DFT results

According to HISS, Mg on Si's site next to Si on C's site in 4H-SiC (P63mc) (on the hexagonal site of Si and the quasi-cubic site of C, net spin 1 μB at charge +1 and 0 μB at charge 0, in a metastable form at charge 0) (remark: it has rearranged away from the named sites; one charge is never the lowest (negative U); other motions may carry the capture; the carrier moves to other atoms on the way, and a lower barrier may exist; such barriers missed their lab check, and real ones can be far lower) has a Marcus hole-capture barrier, q = 0 of 0.02 eV.
According to DFT-r2SCAN, a pair made of fluorine substituting for oxygen and a hydrogen interstitial (F$_{O}$–H$_{i}$) in ordered Hf$_{0.5}$Zr$_{0.5}$O$_2$ (Pc) (on the O site with 1 Hf + 2 Zr neighbours at a mean 2.11 Å, net spin 1 μB at charge -1 and 0 μB at charge -2) (remark: one charge is never the lowest (negative U); one vibration describes it poorly; the host also self-traps holes; from an extrapolated curve; such barriers missed their lab check, and real ones can be far lower) has a Marcus hole-capture barrier, q = -2 of 1.05 eV.
At the DD-r2SCAN level, C on Si's site next to a vacancy of O in alpha-quartz SiO2 (P3221) (net spin 0 μB at charge +2 and 1 μB at charge +1, in a metastable form at charge +2) (remark: one charge is never the lowest (negative U); other motions may carry the capture; the carrier changes its orbital on the way; one vibration describes it poorly; such barriers missed their lab check, and real ones can be far lower) shows a Marcus-theory energy barrier to electron capture, initial charge +2 of 0.90 eV.
According to DFT-HSE06, a pair made of sulfur on a lattice site and sulfur on a lattice site (S$_{Si}$–S$_{Si}$) in diamond cubic Si (Fd-3m) (net spin 0 μB at charge +2 and 1 μB at charge +1) (remark: such barriers missed their lab check, and real ones can be far lower) has a Marcus-theory energy barrier to electron capture, initial charge +2 of 1.32 eV.
According to HISS, N on O's site next to interstitial H in bixbyite In2O3 (Ia-3) (net spin 0 μB at charge +2 and 1 μB at charge +1, in a metastable form at charge +2) (remark: one charge is never the lowest (negative U); a lower electronic state was found; one vibration describes it poorly; from an extrapolated curve; such barriers missed their lab check, and real ones can be far lower) has a Marcus-theory energy barrier to electron capture, initial charge +2 of 0.13 eV.
According to DD-r2SCAN, Ba on Hf's site next to interstitial H in monoclinic HfO2 (P21/c) (net spin 1 μB at charge -2 and 0 μB at charge -3) (remark: one charge is never the lowest (negative U); the host also self-traps holes; such barriers missed their lab check, and real ones can be far lower) has a Marcus hole-capture barrier, q = -3 of 0.19 eV.
At the DFT-r2SCAN level, Tc on Ti's site in rutile TiO2 (P42/mnm) (net spin 1 μB at charge +2 and 2 μB at charge +1) (remark: depends on the cell's size; the host also self-traps holes; such barriers missed their lab check, and real ones can be far lower) shows a Marcus hole-capture barrier, q = +1 of 0.01 eV.
According to DD-r2SCAN, tungsten on a lattice site (W$_{C}$) in cubic diamond (C) (net spin 1 μB at charge -1 and 0 μB at charge -2, in a metastable form at charge -1) (remark: such barriers missed their lab check, and real ones can be far lower) has a Marcus-theory energy barrier to electron capture, initial charge -1 of 2.19 eV.